DFT results

Formula, Case, Method, Result
the second intermediate in the aqueous cleavage of the Si-O bond of Si(OH)3-OZr(OH)3 (a cluster model of a silicate of Zr) by HF2⁻, "3 further explicit waters, etchant at 1 mol/L, associative path; at this point: adduct", ωB97M-V/SMD//B3LYP-D4, Wiberg bond index of the Si–O bond to the leaving group 0.47; q_IAO(central Si) 1.91 e; leaving-oxygen IAO charge -0.84 e; Wiberg bond index of the newly formed Si–F bond 0.48
third intermediate in the aqueous cleavage of the Si-O bond of SiF3-OSi(OH)3 (a cluster model of SiO2) by H2SO4, "3 further explicit waters, etchant at 1 mol/L, its parts already together, associative path; at this point: adduct", ωB97M-V/SMD//B3LYP-D4, Wiberg bond index of the Si–O bond to the leaving group 0.34; q_IAO(central Si) 1.97 e; leaving-oxygen IAO charge -0.82 e
third transition state in the aqueous cleavage of the Si-O bond of Si(OH)3-OPO(OH)2 (a cluster model of phosphosilicate glass) by water (helped by H3PO4), "3 further explicit waters, etchant at 1 mol/L, associative path; at this point: Si-O breaks", ωB97M-V/SMD//B3LYP-D4, Wiberg bond index of the Si–O bond to the leaving group 0.25; q_IAO(central Si) 1.91 e; leaving-oxygen IAO charge -1.02 e
the first intermediate in the aqueous cleavage of the Si-O bond of SiF3-OGe(OH)3 (a cluster model of SiGe's oxide) by water, "3 further explicit waters, in pure water, associative path; at this point: adduct", ωB97M-V/SMD//B3LYP-D4, Wiberg bond index of the Si–O bond to the leaving group 0.72; q_IAO(central Si) 2.04 e; leaving-oxygen IAO charge -0.98 e
second intermediate in the aqueous cleavage of the Si-O bond of Si(OH)2F-OSiH3 (a cluster model of SiO2) by water (helped by F⁻), "3 further explicit waters, etchant at 1 mol/L, associative path; at this point: adduct", ωB97M-V/SMD//B3LYP-D4, Wiberg bond index of the Si–O bond to the leaving group 0.54; q_IAO(central Si) 1.91 e; leaving-oxygen IAO charge -1.02 e
transition state in the aqueous cleavage of the Si-O bond of Si(CH3)3-OSiH3 (a cluster model of a low-k organosilicate) by HF with HCl, "3 further explicit waters, etchant at 1 mol/L, its parts already together, direct path with no adduct; at this point: Si-F forms, Si-O breaks and 3 H transfers", ωB97M-V/SMD//B3LYP-D4, Wiberg bond index of the Si–O bond to the leaving group 0.42; q_IAO(central Si) 1.53 e; leaving-oxygen IAO charge -0.85 e; Wiberg bond index of the forming Si–F bond 0.20
the first intermediate in the aqueous cleavage of the Si-O bond of Si((CH2)3NH2)(OH)2-OSiH3 (a cluster model of a low-k film or a silane's monolayer) by HF with H3O⁺, "3 further explicit waters, etchant at 1 mol/L, its parts already together, associative path; at this point: adduct", ωB97M-V/SMD//B3LYP-D4, Wiberg bond index of the Si–O bond to the leaving group 0.50; q_IAO(central Si) 1.80 e; leaving-oxygen IAO charge -1.01 e; Wiberg bond index of the newly formed Si–F bond 0.45
the second intermediate in the aqueous cleavage of the Si-O bond of SiF2-O in the ring SiF2O(SiH2O)4 (a cluster model of SiO2) by H3PO4, "3 further explicit waters, etchant at 1 mol/L, associative path; at this point: adduct", ωB97M-V/SMD//B3LYP-D4, Wiberg bond index of the Si–O bond to the leaving group 0.39; q_IAO(central Si) 1.99 e; leaving-oxygen IAO charge -0.84 e
the first transition state in the aqueous cleavage of the Si-O bond of Si(OH)2F-OSiH3 (a cluster model of SiO2) by H2F3⁻, "3 further explicit waters, etchant at 1 mol/L, associative path; at this point: Si-F forms", ωB97M-V/SMD//B3LYP-D4, Wiberg bond index of the Si–O bond to the leaving group 0.72; q_IAO(central Si) 1.96 e; leaving-oxygen IAO charge -1.02 e; Wiberg bond index of the forming Si–F bond 0.18
second intermediate in the aqueous cleavage of the Si-O bond of Si(OH)3-OAs(OH)2 (a cluster model of arsenic-doped oxide) by HF2⁻, "3 further explicit waters, etchant at 1 mol/L, associative path; at this point: adduct", ωB97M-V/SMD//B3LYP-D4, Wiberg bond index of the Si–O bond to the leaving group 0.37; q_IAO(central Si) 1.90 e; leaving-oxygen IAO charge -0.79 e; Wiberg bond index of the newly formed Si–F bond 0.51
second transition state in the aqueous cleavage of the Si-O bond of Si(OH)3-OSO2OH (a cluster model of SiO2 in sulfuric acid) by OH⁻, "3 further explicit waters, etchant at 1 mol/L, associative path; at this point: Si-O breaks and 2 H transfers", ωB97M-V/SMD//B3LYP-D4, Wiberg bond index of the Si–O bond to the leaving group 0.40; q_IAO(central Si) 1.86 e; leaving-oxygen IAO charge -0.98 e
"TS2 of the aqueous Si(OH)F2-OSiH3 + H3PO4 + H3O⁺ reaction (Si–O cleavage, cluster model of SiO2)", "3 further explicit waters, etchant at 1 mol/L, its parts already together, associative path; at this point: H transfer", ωB97M-V/SMD//B3LYP-D4, Wiberg bond index of the Si–O bond to the leaving group 0.45; q_IAO(central Si) 1.99 e; leaving-oxygen IAO charge -0.90 e
fourth transition state in the aqueous cleavage of the Si-O bond of Si(NH2)2(OH)-OSiH3 (a cluster model of silicon oxynitride) by HF, "3 further explicit waters, etchant at 1 mol/L, associative path; at this point: Si-F forms", ωB97M-V/SMD//B3LYP-D4, Wiberg bond index of the Si–O bond to the leaving group 0.67; q_IAO(central Si) 1.85 e; leaving-oxygen IAO charge -1.02 e; Wiberg bond index of the forming Si–F bond 0.12
second transition state in the aqueous cleavage of the Si-O bond of SiF2-O in the ring SiF2O(SiH2O)2 (a cluster model of strained SiO2) by HF with H3O⁺, "3 further explicit waters, etchant at 1 mol/L, its parts already together, associative path; at this point: H transfer", ωB97M-V/SMD//B3LYP-D4, Wiberg bond index of the Si–O bond to the leaving group 0.44; q_IAO(central Si) 2.02 e; leaving-oxygen IAO charge -0.90 e
"TS1 of Si(OSiH3)2(OH)-OSiH3 + H2O (Si–O scission, NH3-assisted, aqueous, SiO2 cluster model)", "3 further explicit waters, etchant at 1 mol/L, associative path; at this point: Si-O forms and H transfer", ωB97M-V/SMD//B3LYP-D4, Wiberg bond index of the Si–O bond to the leaving group 0.65; q_IAO(central Si) 1.86 e; leaving-oxygen IAO charge -1.01 e; Wiberg bond index of the forming Si–O bond 0.40
second intermediate in the aqueous cleavage of the Si-O bond of Si(OH)3-OSi(OH)3 (a cluster model of SiO2) by HF with H3PO4, "3 further explicit waters, etchant at 1 mol/L, its parts already together, associative path; at this point: adduct", ωB97M-V/SMD//B3LYP-D4, Wiberg bond index of the Si–O bond to the leaving group 0.38; q_IAO(central Si) 1.94 e; leaving-oxygen IAO charge -0.87 e; Wiberg bond index of the newly formed Si–F bond 0.53